Computed values

* LaIrSi$_3$ (I4mm, no. 107), under biaxial strain of -3% in the (001) plane, other dimensions fixed: DFT (PBEsol) lowest optical phonon at the zone centre (negative if imaginary) 124.3 cm⁻¹
* In$_2$GaPAs$_2$ (Cm, no. 8), -1% equibiaxial strain in (001): DFT (PBEsol) lowest optical phonon at the zone centre (negative if imaginary) 54.63 cm⁻¹
* CoPt2NiGe4 (Pm): PET-OMat-S (machine-learned potential) lowest optical phonon at the zone centre (negative if imaginary) 70.53 cm⁻¹
* InScAl$_2$N$_4$ (Pmm2, no. 25): DFT (PBE) lowest optical phonon at the zone centre (negative if imaginary) -285.1 cm⁻¹
* TiAl3 (Cmmm): PET-OMat-S (machine-learned potential) lowest optical phonon at the zone centre (negative if imaginary) 164.1 cm⁻¹
* cadmium iodide, sheet: SCAN lowest optical phonon at the zone centre (negative if imaginary) -46.84 cm⁻¹
* PtNiCu2 (C2/m): DFT (PBE) lowest optical phonon at the zone centre (negative if imaginary) 106.4 cm⁻¹
* zinc silicon nitride (R3m, no. 160): DFT (LDA) lowest optical phonon at the zone centre (negative if imaginary) 164.0 cm⁻¹